Simulation summary

Task: estimate the r2SCAN+rVV10 result for ZnCd2Sn3O6 (P4mm).
Answer: volume per atom 17 Å^3/atom

Task: estimate the DFT-r2SCAN result for HgZn$_{5}$Se$_{2}$Te$_{4}$ (P3m1).
Answer: mass per unit volume 5.982 g cm⁻³, mean nearest-neighbour (NN) spacing 2.579 Å, unit cell dimension a 4.262 Å, c 21.10 Å and mean Hg-site bond distance (CN = 4) 2.777 Å